DFT results

Within HSE06, a complex of a Zr-on-Hf substitution and a Zr-on-Hf substitution in m-hafnium oxide (charge -1, spin 1/2, about C1 symmetry, nucleus: Hf with 7 O at 2.03 to 2.25 Å, 3.35 Å from the atom with the most spin) (remark: hardly checked against measurements for such a metal; the isotropic part lacks core polarization) is found to have a hafnium-177 hyperfine interaction tensor eigenvalue closest to zero of -4.80 MHz, an intermediate-magnitude principal value of the ¹⁷⁷Hf hyperfine tensor of -6.88 MHz and a principal component of A(¹⁷⁷Hf) with the largest absolute value of -7.59 MHz.
Within r²SCAN+rVV10, the reaction O-H* + O-La(OH)2* → (O)2La(OH)* + H2O (condensation; following O-H* + LaCp3 → O-La(C5H5)2* + CpH and then O-La(C5H5)2* + H2O → O-La(C5H5)(OH)* + CpH and then O-La(C5H5)(OH)* + H2O → O-La(OH)2* + CpH; the grafted La is bonded to one O and two OH of the surface) on hydroxylated α-Al$_{2}$O$_{3}$(0001) slab carrying 15.3 bridging OH groups per square nanometre (lateral cell size 1.37 nm²) is found to have a zero-point correction to the reaction barrier of -0.06 eV and a zero-point correction to the reaction energy to the separated products of -0.06 eV.
the reaction Rh(EtCp)(chd)* + O* → Rh(chd)* + cyclo[C(CH2CH3)(O)CHCHCHCH]* on Rh(111) precovered with 7.6 O per nm² (1.57 nm² cell, chd: 1,3-cyclohexadiene) was studied in r²SCAN+rVV10//rev-vdW-DF2 (remark: the same calculation in rev-vdW-DF2 missed its lab check on clean surfaces' barriers; the energy of spin polarization is rev-vdW-DF2's; the layer rearranges into a lower form than its reference; includes a transfer of charge that depends on the cell, and is probably overstated; the layer has a lower arrangement that the search missed; the layer rearranges into a higher form than its reference, and a lower one may exist; the search may have missed a lower arrangement of the layer; the path may rise further; only an estimate, as no saddle converged; the slab's lower magnetic state isn't used), where its E$_{TS}$ − E$_{IS}$, with the reactants adsorbed separately as the initial state equals 1.56 eV.
a free-standing (101) slab of monoclinic (P21/c) ZrO$_{2}$ with 8 cation layers (surface loading of 2 H$_{2}$O for every 42 Å² of each face) was studied in one-shot HSE06 on r²SCAN+rVV10 orbitals and geometries (remark: the same calculation in r2SCAN+rVV10 missed its lab check), where its E$_{surf}$ (mean of both faces, relative to the crystal and free H2O at 0 K) equals 0.30 J/m² and its adsorption energy per H$_{2}$O relative to the bare film (negative if favorable) equals -1.655 eV.
Mo((CH3)3CN)2(N(CH3)2)2 adsorbed on Si-terminated tetragonal MoSi2(112) precovered with 1.8 (CH3)3CN per nm² (1.65 nm² cell) was studied in RPBE//rev-vdW-DF2 (remark: the same calculation in rev-vdW-DF2 missed its lab check on clean surfaces; the surface itself rearranges), where its adsorbate binding energy (negative = attractive) equals 2.70 eV and its change in adsorption energy relative to the clean surface (positive = weaker binding) equals 2.76 eV.
The removal of one surface atom as CO2(g) on initially bare 4H-SiC(11-20) slab + 22.4 O nm⁻² (A = 1.07 nm² per surface cell) was studied in HSE06//r²SCAN+rVV10 (remark: not checked against measurements; a lower structure may exist; a rebuilt layer, which a real surface needn't reach; an upper bound), where its energy required for removal at the least strongly held site found, any ligands being taken from the surface equals 1.10 eV.
Within HSE06 ΔSCF, a Hf atom (bonded to 5 O at 2.07 to 2.31 Å and 1 Hf at 3.16 Å; 1.8 Å from the defect's centre; 1.6 Å into the monoclinic HfO2 from the interface) at an O vacancy (charge -1; spin moment 1 μB; 0.8 Å into the monoclinic HfO2 from the interface) in a stack of HfO$_{2}$ (monoclinic, (001) orientation) on SiO$_{2}$ (amorphous) (remark: atoms' shifts narrowly missed their lab check; one small model of the interface; the mean of any spin-split line; the frozen core made Hf's shifts 21% too large in test molecules) is found to have a defect-induced shift in the Hf 4f binding energy of the same atom of -1.58 eV.
Within r2SCAN, an O atom (bonded to 3 In; to 4 In without the defect; 3.48 Å from the defect) at an O vacancy holding one H (charge -1; as H on metal; the missing O was bonded to 2 In and 1 Zn; nearest metals In at 1.4 Å, In at 2.0 Å, Zn at 3.1 Å, Zn at 3.2 Å and In at 3.7 Å) in amorphous In-Zn oxide (In:Zn = 2:1) (remark: not checked against measurements; a learned potential made the glass; metals trap two of the electrons, and in HSE06 such forms are almost never as stable as charge +1; includes a lasting rearrangement of the glass; without the cell's charged background, about 0.2 eV higher per unit of positive charge; with the core hole its sign may differ) is found to have a ΔE$_{B}$(O 1s, initial state) with respect to the pristine-film O average of -0.10 eV and an initial-state contribution to the O 1s binding energy shift, referenced to the same atom with no defect present of -0.58 eV.
Within rev-vdW-DF2, one magnesium atom incorporated substitutionally on the titanium sublattice 4.2 Å beneath the C49-TiSi$_{2}$(021) surface terminated by silicon (axis setting a < c < b) (remark: this method missed its lab check on pure metals; the real surface would probably be partly covered by its own adatoms) is found to have a formation energy of substitutional Mg on the Ti site (referenced to the elemental solids) of 2.91 eV and a ΔE$_{seg}$ (this site minus the equivalent site at 4.5 Å depth) of 0.07 eV.
Within ωB97M-V/SMD//B3LYP-D4, Ti–O bond rupture upon HF$_{2}$⁻ attack on the Ti-silicate model compound Ti(OSiH$_{3}$)$_{2}$(OH)-OSiH$_{3}$ in aqueous media (3 additional explicit water molecules, 1 M etchant, pathway in which the metal first binds the incoming group) (remark: this method missed its lab check; the change with temperature is unreliable; rough, as its top isn't a saddle; the metal has fewer neighbors than in many solids, so may react far more easily than its film; the metal may hold too few waters; ωB97M-V's barriers on metals are below measured ones; forms with a further bridge, which can be much lower, were left out) is found to have an effective activation Gibbs energy at 80 °C (maximum rise above the lowest preceding minimum, reactants included) of 45.8 kJ mol⁻¹ and a log10 k (Eyring, per bond, k in s⁻¹, 80 °C, 1 M etchant) of 6.1.
O substituting for P at the Ga core of a 30° Shockley partial in gallium phosphide (F-43m) (Burgers vector 1/6⟨112⟩, line along ⟨110⟩, glide plane (111), core structure: glide set, with its core atoms paired along the line, one defect per 15.4 Å of line) was studied in HSE06 on r²SCAN geometries (remark: not checked against measurements; includes the potential of a charged line, which depends on the cell), where its ε(+1/-1) − E$_{VBM}$,bulk at the core equals 1.47 eV.
Within r²SCAN+rVV10, an O atom (in C2H5O; bonded to C, and to C of the surface) of reacted EtOH (split into C2H5O (on C) and H (on C)) on clean diamond(100)-(2×1) surface with symmetric dimers (surface concentration Γ = 0.99 nm⁻²) (remark: other products may be lower) is found to have a r(O-C) of 1.43 Å, an O–C(surf) bond length of 1.39 Å and a height relative to the topmost heavy atom of the surface before adsorption of 1.3 Å.
Within rev-vdW-DF2, subsurface interstitial C under the Al-terminated Al3Ta(110) surface (1.4 C atoms/nm², most stable site 2.15 to 5 Å deep) (remark: this method missed its lab check on pure metals) is found to have a C absorption energy relative to CH$_{4}$(g) − 2 H$_{2}$(g) (negative if exothermic) of 2.24 eV and an energy relative to adsorbed C of -0.41 eV.
Within rev-vdW-DF2//r²SCAN+rVV10, the reaction O-H* + Si2Cl6 → O-Si(SiCl3)Cl2* + HCl (first ligand exchange; SiCl3 = trichlorosilyl) on hydroxylated h-La$_{2}$O$_{3}$(0001) with 10.0 OH/nm² (lateral cell area of 1.20 nm²) (remark: not checked against measurements) is found to have an E$_{ads}$ before reaction (negative = bound) of -2.37 eV, a reaction energy with both reactants and products at infinite separation of -1.29 eV and a reaction energy ΔE, separated reactants → separated products, at the most favorable site found of -1.90 eV.
An O atom (bonded to 1 Ga and 2 Zn; 3.26 Å from the defect) at an O vacancy with one H 2.5 Å away (charge -1; as H on metal; the missing O was bonded to 1 Ga and 3 Zn; the metals nearest to the vacant site are Ga at 1.6 Å, Zn at 1.6 Å, Zn at 1.7 Å, Zn at 2.5 Å and Ga at 3.2 Å) in amorphous Ga-Zn-O with Ga:Zn = 1:5 was studied in r2SCAN (remark: such values missed their lab check; a learned potential made the glass; metals trap two of the electrons, and in HSE06 such forms are almost never as stable as charge +1), where its ¹⁷O quadrupole coupling constant (C_Q) equals 4.65 MHz and its η (EFG) equals 0.57.
An O atom (bonded to 4 In; to 3 In without the defect; 2.74 Å from the defect) at interstitial H (charge -1; as H on metal; nearest metals In at 1.8 Å, Zn at 1.9 Å, In at 2.8 Å, Zn at 2.9 Å and In at 2.9 Å) in amorphous In-Zn-O with In:Zn = 5:1 was studied in HSE06 on r²SCAN geometries (remark: such values missed their lab check; a learned potential made the glass; usually not the lowest form at this charge), where its ¹⁷O quadrupole coupling constant (C_Q) equals 1.30 MHz.